DFT results

* hydroxylated monoclinic HfO2(-111), with 2.3 terminal OH, 2.3 bridging OH and 2.3 H2O per nm², surface O atom (bonded to 2 H and Hf; donating an H bond to F; 0.2 Å below the adsorbate-free surface's top heavy atom) beside reacted hexafluorobutadiene (split into F (on Hf) and C4F5 (on O)), coverage 0.76 per nm²: PBEsol ΔSCF on r2SCAN+rVV10 geometries (remark: its lab check passed, but had no case like this; other products may be lower) binding energy Eb of the oxygen 1s level with respect to the vacuum level of the surface without adsorbates (calibrated to one measured line) 538.75 eV, O 1s CLS relative to the substrate component 3.86 eV